Calculated properties

compound & symmetry & system & method & remark & density of states within about 0.2 eV of the Fermi energy [states/eV per atom] \\
\hline
La$_{2}$CuAl$_{6}$Si$_{4}$(10$\bar{1}$1) surface & R$\bar{3}$m & 3.6 Å film & WC & - & 0.545 \\
hexagonal C40 TiSi$_{2}$(0001) surface & - & 4.4 Å film & r²SCAN & - & 0.658 \\
Mg$_{2}$RuGa(10$\bar{1}$0) surface & P6$_{3}$/mmc & 3.7 Å film & r²SCAN+SOC & - & 0.371 \\
Ag$_{2}$TcI$_{6}$ & R$\bar{3}$ & isolated sheet, 1 layer & vdW-DF3-opt1 & - & 1.350 \\
Ti2Nb3N5 & C2/m & (010) surface, 6.5 Å film & BLYP & - & 0.599 \\
TaNbW4 & P-3m1 & (11-20) surface, 9.0 Å film & HSE & - & 0.542 \\
TiMo3Ga2C2 & P3m1 & (11-20) surface, 7.6 Å film & r²SCAN+D3(BJ)-ATM & - & 0.604 \\
NiTe & R3m & isolated sheet, 2 layers & rVV10 & - & 0.845 \\
Ta$_{2}$Pt$_{3}$S$_{2}$Se$_{8}$ & C2/m & isolated sheet, 1 layer & rVV10 & - & 0.267 \\
WVO$_{4}$(100) surface & P$\bar{4}$2$_{1}$m & 9.4 Å film & GGA-PBEsol & doubtful: the cell isn't fully relaxed & 0.381 \\
BaPt$_{2}$As & I$\bar{4}$2d & - & r²SCAN & - & 0.278 \\
CaYSeS(11$\bar{2}$0) surface & R3m & 7.9 Å film & TM & - & 0.637 \\
AuAl$_{8}$(100) surface & I4/mmm & 8.5 Å film & GGA-PBEsol & doubtful & 0.394 \\
NbNi$_{4}$(001) surface & Imma & 12.2 Å film & GGA-PBEsol & - & 0.781 \\
Mg$_{3}$Ir$_{2}$RhIn$_{3}$(10$\bar{1}$0) surface & P$\bar{6}$2m & 19.9 Å film & HISS & - & 0.306 \\
Mg$_{4}$Au$_{3}$As & R$\bar{3}$m & - & GGA-PBEsol & - & 0.298 \\
Ra2PdO3 & Immm & (001) surface, 13.5 Å film & LDA & - & 0.205 \\
BaCaZn(110) surface & P4/nmm & 10.9 Å film & LDA & - & 0.959 \\
Sc$_{2}$FeAg(110) surface & P4/mmm & 8.8 Å film & HISS+SOC & doubtful & 0.444 \\
PdNiTe(010) surface & Pnma & 9.4 Å film & HSE & - & 0.444 \\
Nb$_{4}$RhPt$_{3}$(110) surface & P4/mmm & 9.9 Å film & r²SCAN & - & 0.870 \\
Hf2Ni2Ga & - & (101) film, about 12 Å thick (on the ordered crystal's own axes) & HSE & - & 0.486 \\
V4Pd & Fmmm & (100) surface, 9.2 Å film & WC & - & 1.254 \\
ScZrSnC(11$\bar{2}$0) surface & P6$_{3}$mc & 5.0 Å film & GAM & - & 0.812 \\